Calculations on O vacancy near the amorphous ZrO2/amorphous Al2O3 interface (1.9 Å into the amorphous Al2O3 from interface 1, at a site bonded to 3 Al) with HSE06 (remark: one site in one model; a metastable level; includes a wider rearrangement of the stack; not converged with the cell's size; this method missed its lab check) yield a transition level above valence band of amorphous ZrO2 (+1/0) of 2.98 eV, a transition level below conduction band of amorphous ZrO2 (+1/0) of 2.09 eV, a transition level above valence band of amorphous Al2O3 (+1/0) of 2.96 eV and a transition level below conduction band of amorphous Al2O3 (+1/0) of 2.48 eV.